{"formula": "YZrIr2Al", "sg": "I-4m2", "xc": "MACE-MPA-0 (machine-learned potential)", "stiffness matrix element C44 [GPa]": 20.09, "ν_VRH": 0.409, "polycrystalline longitudinal sound velocity [km/s]": 4.080, "vt (polycrystal) [km/s]": 1.597, "elastic-constant Debye temperature TD [K]": 198.9}
{"formula": "AgGa2AsTe2", "sg": "I-4m2", "xc": "DFT-LDA", "remark": "doubtful: it includes the strain energy of another functional's geometry", "ΔHf [eV/atom]": -0.20}
{"formula": "Ca3W2N6", "sg": "I4/mmm", "xc": "rev-vdW-DF2", "ΔHf [eV/atom]": -1.19}
{"formula": "Sc5Al2N7", "sg": "R-3m", "case": "+0.5% biaxial strain in the (0001) plane", "xc": "HISS", "computed smallest direct gap [eV]": 3.138}
{"formula": "Mg2ZnO3", "sg": "Cmcm", "xc": "r²SCAN", "a-axis lattice constant [angstrom]": 4.221, "lattice parameter b [angstrom]": 12.69, "unit-cell parameter c [angstrom]": 4.221, "mass per unit volume [g/cm3]": 4.758, "average distance from each atom to its closest neighbor [angstrom]": 2.094}
{"formula": "ordered CdS0.5Se0.5", "sg": "P3m1", "xc": "GGA-PBEsol", "computed smallest direct gap [eV]": 0.631}
{"formula": "MnRh", "sg": "Pm-3m", "xc": "DFT-LDA", "remark": "not the ground state", "magnetization M [μ_B/atom]": 0.00}
{"formula": "In3Ga2P2Bi3", "sg": "C2", "xc": "r²SCAN", "computed E_gap [eV]": 0.00}
{"formula": "Ag4Ni", "sg": "C2/m", "xc": "DFT-LDA", "near-Fermi-level density of states (DOS, window half-width ≈ 0.4 eV) [states/eV per atom]": 0.620}
{"formula": "In2MnSnS4", "sg": "I-42m", "xc": "r2SCANh", "largest local magnetic moment (spin contribution) [μ_B]": 4.454}
{"formula": "TaW3Mo4", "sg": "Pmmm", "case": "on the lattice of TaV3Mo4", "xc": "GGA-PBEsol", "remark": "doubtful", "near-Fermi-level density of states (DOS, window half-width ≈ 0.2 eV) [states/eV per atom]": 0.489}
{"formula": "BaPdCuAl", "sg": "R3m", "xc": "DFT-LDA", "atomic volume [Å^3/atom]": 22.5}
{"formula": "CsLaTi2O6", "sg": "C2/m", "xc": "SCAN", "remark": "doubtful: it includes the strain energy of another functional's geometry", "ΔHf [eV/atom]": -3.27}
{"formula": "NbF4", "sg": "P21/c", "case": "with the lattice vectors of VF4", "xc": "r2SCAN+rVV10", "average distance from each atom to its closest neighbor [angstrom]": 1.925, "average Nb-site bond length (6 nearest neighbors) [angstrom]": 1.964}
{"formula": "In2GaP2Sb", "sg": "I-4m2", "case": "at 2 GPa", "xc": "r²SCAN", "computed E_gap [eV]": 0.56}
{"formula": "Pb3HgSeTe3", "sg": "Amm2", "xc": "GGA-PBEsol", "softest optical mode frequency at q = 0 (negative if unstable) [cm-1]": 25.18}
{"formula": "Ag2O3", "sg": "Fdd2", "case": "(100)-plane biaxial strain: -3%, cell clamped out of plane", "xc": "HSE", "remark": "without LO-TO splitting", "highest phonon wavenumber at q = 0 (without LO–TO splitting) [cm-1]": 641}
{"formula": "2H-NbS2", "xc": "rev-vdW-DF2", "near-Fermi-level density of states (DOS, window half-width ≈ 0.2 eV) [states/eV per atom]": 0.911}
{"formula": "LiCaAs", "sg": "P4/nmm", "xc": "PET-MAD-S 1.6 (machine-learned potential)", "softest optical mode frequency at q = 0 (negative if unstable) [cm-1]": -156.0}
{"formula": "CaLaNiCu", "sg": "Amm2", "xc": "GGA-PBEsol", "remark": "without LO-TO splitting", "highest phonon wavenumber at q = 0 (without LO–TO splitting) [cm-1]": 185}
{"formula": "Heusler MnCo2Si", "sg": "Fm-3m", "case": "+4.5% biaxial strain in the (110) plane", "xc": "r2SCAN+SOC", "near-Fermi-level density of states (DOS, window half-width ≈ 0.2 eV) [states/eV per atom]": 0.314, "largest local magnetic moment (spin contribution) [μ_B]": 3.268, "magnitude of the largest atomic orbital magnetic moment [μ_B]": 0.020, "experimental value": "unstrained MnCo2Si (Heusler, Fm-3m): ordered moment 3.57 μB (for Mn)"}
{"formula": "ordered Al0.5Sc0.5N", "sg": "C2/m", "case": "(100)-plane biaxial strain: +3%, cell clamped out of plane", "xc": "r2SCAN-L", "energy relative to the unstrained structure [meV/atom]": 28.61, "mean biaxial stress (tension positive) [GPa]": 14.90}
{"formula": "NiAs-type BaO", "case": "P63/mmc before relaxation", "xc": "GGA-PBEsol", "computed smallest direct gap [eV]": 2.441, "experimental value": "BaO (NaCl type, Fm-3m): smallest direct gap 3.98 eV (single crystal, 2 K, direct gap at X point)"}
{"formula": "Cs2TiSe3", "sg": "Cmcm", "case": "(010)-plane biaxial strain: +2%, cell clamped out of plane", "xc": "GGA-PBEsol", "softest optical mode frequency at q = 0 (negative if unstable) [cm-1]": 31.19}